Computed values

compound	case	method	remark	result
180° DW on (110) in o-HfO2 (Pca21)	a twin that exchanges a and b, by the operation (b,a,-c)	HSE06 on r2SCAN+rVV10 geometries	not checked against measurements	domain wall formation energy (DWE) 508 mJ/m²; DW motion barrier for a uniform one-step displacement of the whole wall, O confined to its cation tetrahedron 105.8 mJ/m²
180° DW on (100) in o-Hf0.5Zr0.5O2 (Pca21)	with the tetragonal pattern reversed and the polar layers in register, cations ordered in planes that alternate along c	RPA@r2SCAN on r2SCAN+rVV10 geometries	not checked against measurements; in a short cell, with convergence untested	domain wall formation energy (DWE) 267 mJ/m²; wall-migration energy barrier for a single step of the entire wall, with O moving across the cation plane 38.0 mJ/m²